Within DFT (PBEsol), S substituting for O (next to 2 Al and 1 V) in AlVO4 [Pnc2] (1 in 16) is found to have a substitutional energy of 3.9 eV. Ta substituting for Al (site 2 of 2) in D022 vanadium trialuminide [I4/mmm, No. 139] (sublattice concentration 1/27) was studied in r2SCAN meta-GGA, where its substitutional energy equals 1.6 eV. Bi substituting for Ge in Fe2Ge2Th [I4/mmm, No. 139] (sublattice concentration 1/10) was studied in DFT (PBEsol), where its substitutional energy equals 2.0 eV. Ti substituting for Cr in B2CrTa2 [P4/mbm, No. 127] (sublattice concentration 1/6) was studied in SevenNet-l3i5 (machine-learned potential), where its substitutional energy equals 0.0 eV. Within PET-OMat-S (machine-learned potential), Ga substituting for Mg (site 3 of 3) in Cd2Mg3S8Zn3 [Pm, No. 6] (sublattice concentration 1/6) is found to have a substitutional energy of 2.2 eV. Mn substituting for Cu in CsCu4S3 [P4/mmm, No. 123] (sublattice concentration 1/16) was studied in DFT (PBEsol), where its substitutional energy equals -0.6 eV. Within r2SCAN meta-GGA, Sn substituting for Al (site 1 of 5) in Al5As6In2Sb [Cm, No. 8] (sublattice concentration 1/10) is found to have a substitutional energy of 1.8 eV. Bi substituting for Mo in wolframite-type magnesium molybdate (sublattice concentration 1/4) was studied in r2SCAN+D3(BJ)-ATM, where its substitutional energy equals 7.3 eV. Within DFT (PBEsol), Cd substituting for Al (site 1 of 2) in Al3Ga2In2Sb7 [Imm2, No. 44] (sublattice concentration 1/6) is found to have a substitutional energy of 0.6 eV. Lu substituting for Sc in KRbS4Sc2 [P-6m2, No. 187] (sublattice concentration 1/8) was studied in r2SCAN meta-GGA, where its substitutional energy equals -0.4 eV. Within r2SCAN meta-GGA, Ga substituting for Cd (site 1 of 7) in Cd7HgSe7Te [P3m1, No. 156] (sublattice concentration 1/21) is found to have a substitutional energy of 1.0 eV. Within SevenNet-l3i5 (machine-learned potential), Mn substituting for Al in fluorite-type PtAl2 [Fm-3m] (1 in 16) is found to have a substitutional energy of 1.4 eV. Within HSE06 hybrid DFT, F substituting for O in Cl2CrH4O2 [C2/m, No. 12] (sublattice concentration 1/6) (remark: not the ground state; doubtful: it includes the strain energy of another functional's geometry) is found to have a substitutional energy of 3.6 eV. Fe substituting for Pt (5-fold site) in Ga7Pt4Sr3 [P-1, No. 2] (sublattice concentration 1/8) was studied in HSE06 hybrid DFT (remark: doubtful), where its substitutional energy equals 2.6 eV. Within HSE06 hybrid DFT, K substituting for Sr in Sr2CaPt7Si2 [C2/m] (1 in 6) is found to have a substitutional energy of 1.7 eV. Within PET-OMat-S (machine-learned potential), Nb substituting for In in rock-salt indium(II) selenide (sublattice concentration 1/16) is found to have a substitutional energy of 0.0 eV.